Formula  Case  Functional  Remark  Core-electron binding energy shift ΔCEBE of O 1s from the O mean in the defect-free film [eV]
glassy Ga2O3  O atom (of a hydroxyl; neighbours Ga at 1.89 Å (which has 4 O), Ga at 1.92 Å (4 O); H at 0.973 Å; 0.97 Å from the defect) at interstitial H (charge +1; as a hydroxyl; nearest metals Ga at 2.4 Å, Ga at 2.5 Å, Ga at 2.7 Å, Ga at 3.0 Å and Ga at 3.5 Å)  r2SCAN ΔSCF  a learned potential made the glass; includes a lasting rearrangement of the glass; without the cell's charged background, about 0.2 eV higher per unit of positive charge  1.64